Calculated properties

Nb5WC2N4 in P3m1, neutral Nb vacancy (site 4 of 5), 48-atom cell, from the pure elements / PET-OMat-S (machine-learned potential) / formation energy 4.7 eV
WMoSe2Te2 in C2/m / rev-vdW-DF2 / volume 23 Å³/atom
TaWSSe3 in P-3m1, Cu_i^{×}, 36-atom supercell, referenced to the pure elements / PET-MAD-S 1.6 (machine-learned potential) (remark: doubtful: it includes the strain energy of another functional's geometry) / formation energy 0.5 eV
Ca2GaGeAs(010) in P2_1/m, slab thickness = 4.1 Å / r²SCAN / surface energy 0.7 J/m2
Mg2Zn2Al(100) in P4/mbm, slab thickness = 16.5 Å / N12 / computed band gap 0.0 eV
HfPd2In in P4/mmm, Vac_Hf^{×}, 32-atom supercell, referenced to the pure elements / BEEF-vdW (remark: doubtful: it includes the strain energy of another functional's geometry) / formation energy 2.2 eV
VSn2Pt2Se10 in P-3m1, neutral interstitial vanadium, supercell of 45 atoms / r²SCAN+D3(BJ) / density of states within about 0.4 eV of the Fermi level 0.329 states/eV per atom / spin polarisation near the Fermi level 51.26 % / net spin moment of the cell 7.239 μB / largest spin moment on one atom 2.051 μB
chalcopyrite CuInS2 in I-42d / LDA / bulk modulus 82 GPa [experiment: bulk modulus 71.1 GPa (chalcopyrite)]
MoZnInF6 in P312, Cu_i^{×}, supercell of 27 atoms / HSE06 / computed gap between filled and empty levels 0.878 eV / net spin moment of the cell 10 μB / largest spin moment on one atom 2.622 μB
In8P7Sb in R3m, neutral Cu interstitial, 48-atom cell, from the pure elements / r²SCAN+rVV10 (remark: doubtful: it includes the strain energy of another functional's geometry) / formation energy 1.7 eV
RuCo7Si8 in R3, Vac_Co^{×} (site 2 of 3), 32-atom supercell, referenced to the pure elements / r²SCAN / formation energy 1.2 eV
Si4CSn3 in P-4m2 / HSE06 / density of states within about 0.4 eV of the Fermi level 0.172 states/eV per atom